compound, space group, case, theory, remark, formation energy [eV/atom]
HfSiC2, P3m1, -, DFT-PBE, doubtful: it includes the strain energy of another functional's geometry, -0.1
CoCu, P-6m2, -, DFT (LDA), doubtful: it includes the strain energy of another functional's geometry, 0.2
ZrPdTe4, P2/m, -, revTPSS, doubtful: it includes the strain energy of another functional's geometry, -0.5
SrMgTi2O6, Fm-3m, -, RPBE, -, -2.6
ordered GaP0.5As0.5, Pmn21, -, DFT (r2SCAN), -, -0.5
Ba2N, R-3m, -, r²SCAN+D3(BJ), doubtful, -0.7
SnSiC2, P3m1, P3m1 order with 25% unlike pairs, DFT (r2SCAN), doubtful: it includes the strain energy of another functional's geometry, 0.4
PtPdNi2Ge4, Pm, -, DFT (LDA), doubtful: it includes the strain energy of another functional's geometry, -0.4
NbW3Se8, Pmm2, -, rev-vdW-DF2, doubtful: it includes the strain energy of another functional's geometry, -0.6
Ca2AlTaO6, P4/mmm, -, DFT-PBEsol, doubtful: it includes the strain energy of another functional's geometry, -3.0
Lu2ErFe, Pnma, -, DFT-PBE, -, -0.1
NaAuH2O2, Pm, -, DFT-PBEsol, -, -0.7